With DFT-r2SCAN, we obtain for TiRuO4 (Cmmm) a mean density of states in a window of roughly ±0.2 eV centred on EF of 0.389 states/eV per atom, a spin polarization around the Fermi energy of -91.62 % and a largest on-site spin moment of 1.151 μB.
Calculations on PtNi3Al4 (R3) (on the lattice of PtNi3Ga4) with DFT-PBE yield a mean density of states in a window of roughly ±0.2 eV centred on EF of 0.287 states/eV per atom.
Calculations on Al3Ge (P6_3/mmc) (lattice fixed to that of Ga3Ge) with DFT-PBE yield a mean density of states in a window of roughly ±0.2 eV centred on EF of 0.492 states/eV per atom.
With DFT-PBE, we obtain for BaYAu2O5 (P4/mmm) a mean density of states in a window of roughly ±0.2 eV centred on EF of 0.374 states/eV per atom.
With DFT (LDA), we obtain for RuPt2NiSi4 (Pm) a mean density of states in a window of roughly ±0.2 eV centred on EF of 0.369 states/eV per atom.
Calculations on fluorite-type PtIn2 (-2% isotropic strain within the (001) plane) with DFT-PBE yield a mean density of states in a window of roughly ±0.2 eV centred on EF of 0.393 states/eV per atom, an average band velocity magnitude at EF of 11.00 10⁵ m/s, an energy difference ΔE with respect to the unstrained lattice of 6.213 meV per atom and an avg. in-plane stress (+ = tension) of -2.231 GPa.
With DFT (LDA), we obtain for CaHfNi2C2 (P-4m2) a mean density of states in a window of roughly ±0.2 eV centred on EF of 0.468 states/eV per atom, a Hill shear modulus of 62.90 GPa, a Hill-averaged Young's modulus of 165.1 GPa, an elastic stiffness coefficient c11 of 378.3 GPa, an elastic stiffness coefficient c12 of 78.69 GPa and an elastic stiffness coefficient c13 of 60.52 GPa.
With DFT-PBE, we obtain for Au2Ni3Sn2 (Cm) a mean density of states in a window of roughly ±0.2 eV centred on EF of 0.652 states/eV per atom.
With DFT (LDA), we obtain for ordered Hf0.25Ti0.75N (P4/mmm) a mean density of states in a window of roughly ±0.2 eV centred on EF of 0.401 states/eV per atom.
With DFT-r2SCAN, we obtain for WNb2C3 (P-3m1) (-1% isotropic strain within the (0001) plane) a mean density of states in a window of roughly ±0.2 eV centred on EF of 0.402 states/eV per atom.
Calculations on Hf2CoNiSi2 (R3m) with DFT (LDA) yield a mean density of states in a window of roughly ±0.2 eV centred on EF of 1.375 states/eV per atom and a largest on-site spin moment of 0.000 μB.
Calculations on ordered In0.5Al0.5P0.25As0.75 (R3m) (-0.8% isotropic strain within the (11-20) plane) with DFT-PBEsol yield a mean density of states in a window of roughly ±0.2 eV centred on EF of 0.446 states/eV per atom, an energy difference ΔE with respect to the unstrained lattice of 0.972 meV per atom and an avg. in-plane stress (+ = tension) of -0.900 GPa.
Calculations on VReSe4 (P-6m2) (lattice fixed to that of MoReSe4) with DFT-r2SCAN yield a mean density of states in a window of roughly ±0.2 eV centred on EF of 0.509 states/eV per atom, a spin polarization around the Fermi energy of 20.10 % and a largest on-site spin moment of 0.921 μB.
With DFT-PBE, we obtain for YPt2InSb (P4/nmm) a mean density of states in a window of roughly ±0.2 eV centred on EF of 0.610 states/eV per atom.
With AM05, we obtain for Cu3Au-type Pt3Ge a mean density of states in a window of roughly ±0.2 eV centred on EF of 0.389 states/eV per atom and an average band velocity magnitude at EF of 3.152 10⁵ m/s.
Calculations on GaTaCGe (P3m1) (at 1.5 GPa) with PBE+rVV10L yield a mean density of states in a window of roughly ±0.2 eV centred on EF of 0.380 states/eV per atom.
With LDA+SOC, we obtain for rammelsbergite (NiAs2) (Pnnm) (+1.6% biaxial strain in the (001) plane) a mean density of states in a window of roughly ±0.2 eV centred on EF of 0.421 states/eV per atom.
Calculations on Cd4NiSe5 (R3m) (2 GPa) with DFT-PBE yield a mean density of states in a window of roughly ±0.2 eV centred on EF of 0.242 states/eV per atom, a spin polarization around the Fermi energy of 4.31 % and a largest on-site spin moment of 0.615 μB.
With DFT-PBEsol, we obtain for Mo5Cr2 (Fmmm) a mean density of states in a window of roughly ±0.2 eV centred on EF of 0.741 states/eV per atom.
With DFT-PBE, we obtain for Pd2Si (P6_3/mmc) (lattice fixed to that of Ni2Si) a mean density of states in a window of roughly ±0.2 eV centred on EF of 0.305 states/eV per atom.
Calculations on Ru5Cu2Al3 (P2/m) (20 GPa) with DFT-PBE yield a mean density of states in a window of roughly ±0.2 eV centred on EF of 0.932 states/eV per atom.
Calculations on Be2RuPt (P4/mmm) (sheared by +2.4% between the [100] and [001] axes) with DFT-PBEsol yield a mean density of states in a window of roughly ±0.2 eV centred on EF of 0.594 states/eV per atom, an average band velocity magnitude at EF of 4.947 10⁵ m/s, an energy difference ΔE with respect to the unstrained lattice of 2.155 meV per atom and a shear stress τ of 2.672 GPa.
With rev-vdW-DF2, we obtain for NbNiSi (F-43m) a mean density of states in a window of roughly ±0.2 eV centred on EF of 0.926 states/eV per atom and an average band velocity magnitude at EF of 3.130 10⁵ m/s.
Calculations on AgGa (Cmmm) (lattice fixed to that of AgAl) with DFT-r2SCAN yield a mean density of states in a window of roughly ±0.2 eV centred on EF of 0.244 states/eV per atom and an average band velocity magnitude at EF of 12.45 10⁵ m/s.